We ran PBE0-D3(BJ) on r2SCAN+rVV10 geometries on the reaction La-O + HF → La-F + H-O of one molecule with one La-O bond in La$_{2}$Si$_{2}$O$_{7}$ (amorphous) (mean of representative bonds, n = 3) (remark: the same calculation in r2SCAN+rVV10 missed its lab check on reaction energies; a learned potential made the glass; the search is unsure in glasses with a metal; many such bonds gave no path) and found that its product-state energy with the free molecule plus empty glass as the zero of energy (negative = more stable) is -0.55 eV. When the reaction Mo(CH3)F4* + H* → MoF4* + CH4* on Mo(110) is calculated with rev-vdW-DF2 (remark: this method puts whole depositions too far uphill), the ΔE$_{rxn}$ (species adsorbed separately) is -0.08 eV. When the dissociation of adsorbed CHC to adsorbed CH and C on the Al termination of γ-TiAl(110) is calculated with RPBE//rev-vdW-DF2 (remark: not checked against measurements), the ΔE$_{rxn}$ (species adsorbed separately) is -0.04 eV. We ran RPBE//rev-vdW-DF2 on the decomposition of surface-bound CH$_{3}$C(CH$_{2}$)CH$_{3}$ to surface-bound CH$_{3}$C(CH)CH$_{3}$ and hydrogen adatom on Cu(111) (remark: not checked against measurements) and found that its ΔE$_{rxn}$ (species adsorbed separately) is 0.81 eV. We ran optB88-vdW//rev-vdW-DF2 on the conversion of adsorbed RhCl$_{2}$ and adsorbed hydrogen into adsorbed RhCl and adsorbed HCl on Rh(111) (remark: this method puts whole depositions too far uphill) and found that its ΔE$_{rxn}$ (species adsorbed separately) is 1.62 eV. We ran rev-vdW-DF2//r2SCAN+rVV10 on the reaction Mo(CO)6 → MoC6O6(NH2)* (in which the surface's Si-N bond parts, with what it took from the surface in brackets) at a full inhibitor layer of butanoic acid (bound by nPrCOOH + NH2* → C4H7O2* + NH3; 4.3 per nm²) on amorphous Si$_{3}$N$_{4}$ film surface with NH$_{2}$ and NH site densities of 4.3 and 4.3 nm⁻², respectively (slab cell with a surface area of 1.16 nm²) (remark: not checked against measurements; its edge-sharing tetrahedra may be unusually reactive; one patch of a glass that a learned potential made; the slab has a lower form) and found that its reaction energy before product desorption, relative to the separated reactants is 0.88 eV. When the etch step HBr(g) → Br (on 3 In) + H (on 1 O) (HBr splitting its H-Br bond, starting over In and O) on bare bixbyite In2O3(111) (1.78 nm² cell) is calculated with r2SCAN+rVV10 (remark: not checked against measurements), the reaction energy ΔE$_{r}$ from the isolated reactants to the product is -3.06 eV. We ran optB88-vdW//r2SCAN+rVV10 on the reaction Ru(tmm)(CO)3 → C7H5O3Ru* + H* (by C-H scission; Ru(tmm)(CO)3 = tricarbonyl(trimethylenemethane)ruthenium) at a full inhibitor layer of acetylacetone (enol) (bound by Hacac → C5H7O2* + ½ H2; 2.7 per nm²), less one molecule per cell, on bare Co(0001) (1.47 nm² cell) (remark: not checked against measurements; no path to this product was searched; the inhibitors move aside, over an unknown barrier) and found that its reaction energy before product desorption, relative to the separated reactants is -2.28 eV.